DFT results

| Formula | Space group | Case | Functional | Mean density of states in a window of roughly ±0.4 eV centred on E_F [states/eV per atom] |
|---|---|---|---|---|
| Pd₃S₈ | R-3, rhombohedral | substitutional N on the S site (N_S) (4-fold site), 1 of 24 replaced | LDA | 0.431 |